compound	symmetry	system	theory	result
HfTeSe	#156	(0001)-oriented surface	RPBE	RPBE adsorption energy of H 1.10 eV
molybdenum oxide trifluoride	#44	(100)-oriented surface	HSE06, as a correction to r2SCAN+rVV10	HSE06 ionization potential of the most stable surface 8.43 eV; electron affinity χ calculated with HSE06 5.59 eV
α-strontium metatantalate	-	-	r²SCAN	self-trapped hole (STH) level above E_v 2.18 eV; self-trapping energy E_ST of a hole 0.82 eV
Zr2Be2Pb	Cmmm	-	r²SCAN	crystal density 7.85 g/cc; E_compound − E_competing phases 28 meV/atom; atomisation energy per atom 4.68 eV atom⁻¹; DOS at the Fermi level 0.39 per eV per atom